Calculated properties

HSE06 on r2SCAN geometries predicts that an O atom (bonded to 2 Ga and 1 Zn at 1.84 to 2.11 Å) in amorphous Ga-Zn oxide (Ga:Zn = 5:1) (defect-free, quenched sample 4) (remark: such values missed their lab check; a learned potential made the glass) has a NQCC C_Q for ¹⁷O of 3.92 MHz.

LAK on r2SCAN geometries predicts that an O atom (bonded to 3 In and 1 Ga; 3.54 Å from the defect) at an O vacancy (charge +2; the missing O was bonded to 2 In and 2 Ga; nearest metals Ga at 2.3 Å, Ga at 2.3 Å, In at 2.4 Å, In at 2.4 Å and In at 3.6 Å) in amorphous In-Ga oxide (In:Ga = 2:1) (remark: such values missed their lab check; a learned potential made the glass) has a NQCC C_Q for ¹⁷O of 2.20 MHz.

HSE06 on r2SCAN geometries gives an O atom (bonded to 1 In and 2 Ga; 3.45 Å from the defect) at an O vacancy holding one H (charge +1; as H on metal; the missing O was bonded to 1 In and 2 Ga; nearest metals Ga at 1.6 Å, In at 2.1 Å, Ga at 2.1 Å, In at 3.5 Å and Ga at 3.7 Å) in amorphous oxide of In and Ga in the atomic ratio 1:1 (remark: such values missed their lab check; a learned potential made the glass) a NQCC C_Q for ¹⁷O of 5.76 MHz.

HSE06 on r2SCAN geometries predicts that an O atom (bonded to 2 In, 1 Ga and 1 Zn; to 1 In, 1 Ga and 1 Zn without the defect; 2.54 Å from the defect) at interstitial H (charge -1; as H on metal; nearest metals Zn at 1.7 Å, Zn at 1.8 Å, In at 3.0 Å, Ga at 3.0 Å and In at 3.2 Å) in amorphous In-Ga-Zn oxide (In:Ga:Zn = 2:1:2) (remark: such values missed their lab check; a learned potential made the glass; usually not the lowest form at this charge) has a NQCC C_Q for ¹⁷O of -3.46 MHz.

LAK on r2SCAN geometries gives an O atom (bonded to 2 In, 1 Ga and 1 Zn; to 2 In, 1 Ga and 2 Zn without the defect; 2.90 Å from the defect) at an O vacancy (charge 0; the missing O was bonded to 3 In and 1 Zn; nearest metals Zn at 1.9 Å, In at 1.9 Å, In at 2.1 Å, In at 2.3 Å and Ga at 3.3 Å) in amorphous In-Ga-Zn-O (In:Ga:Zn = 2:1:3) (remark: such values missed their lab check; a learned potential made the glass) a NQCC C_Q for ¹⁷O of -2.17 MHz.

HSE06 on r2SCAN geometries gives an O atom (bonded to 2 Ga and 2 Zn; 3.68 Å from the defect) at interstitial H (charge +1; as a hydroxyl; nearest metals Ga at 2.4 Å, Zn at 2.4 Å, Ga at 3.0 Å, Zn at 3.1 Å and Zn at 3.5 Å) in amorphous oxide of Ga and Zn in the atomic ratio 1:1 (remark: such values missed their lab check; a learned potential made the glass) a NQCC C_Q for ¹⁷O of 2.52 MHz.

r²SCAN gives an O atom (bonded to 2 In and 2 Zn; 3.45 Å from the defect) at an O vacancy (charge +2; the missing O was bonded to 2 In and 2 Zn; nearest metals Zn at 2.2 Å, Zn at 2.2 Å, Ga at 2.7 Å, In at 2.8 Å and In at 2.9 Å) in amorphous In-Ga-Zn-O (In:Ga:Zn = 1:1:4) (remark: such values missed their lab check; a learned potential made the glass) a NQCC C_Q for ¹⁷O of -2.78 MHz and an electric-field-gradient (EFG) asymmetry η of 0.35.

HSE06 on r2SCAN geometries gives an O atom (bonded to 3 Ga at 1.87 to 1.91 Å) in amorphous oxide of In and Ga in the atomic ratio 1:5 (defect-free, quenched sample 7) (remark: such values missed their lab check; a learned potential made the glass) a NQCC C_Q for ¹⁷O of 5.27 MHz.